First-principles data

monoclinic Sr3Si2P4 (space group C2/c, #15), at the lattice parameters of Sr3Si2As4 / r²SCAN / frequency of the lowest Γ-point optical mode (negative values denote imaginary frequencies): 52.01 cm⁻¹
tetragonal PbGe4S5 (space group I4/mmm, #139) / PET-OMat-S (machine-learned potential) / atomic volume: 22.3 Å³ per atom
monoclinic Cd2TeSe (space group Cm, #8), [010] axis strained uniaxially by -3% / r²SCAN+D3(BJ) / orientationally averaged effective hole mass (harmonic average): 0.241 m0
hexagonal MoWTe4 (space group P-6m2, #187), under biaxial strain of +3% in the (0001) plane / LDA / calculated VBM–CBM gap: 0.47 eV